DFT results

amorphous In-Ga-Zn-O (In:Ga:Zn = 1:1:2), O atom (bonded to 1 In, 1 Ga and 1 Zn; 3.01 Å from the defect) at an O vacancy (charge 0; the missing O was bonded to 2 In and 2 Zn; nearest metals Zn at 1.7 Å, In at 2.2 Å, In at 2.6 Å, Zn at 3.0 Å and Ga at 3.1 Å) | r2SCAN (remark: not checked against measurements; a learned potential made the glass; with the core hole its sign may differ) | initial-state O 1s core-level shift (CLS) from the mean O binding energy in the defect-free film 0.20 eV | O 1s binding energy shift without final-state effects, relative to the same atom in the absence of the defect 0.60 eV
the gas-phase reaction CH3CH2SH + cyclo[CH2SiH2CH2SiH2] → CH3CH2SSiH2CH2SiH2CH3, second reactant: a molecular model of a carbosilane ring of two Si; surface modeled: a low-k organosilicate | ωB97X-D3(BJ) | reaction entropy ΔS$_{r}$ (298 K, 1 bar) -155.1 J/(mol K) | ZPE contribution to the enthalpy of reaction 12.9 kJ mol⁻¹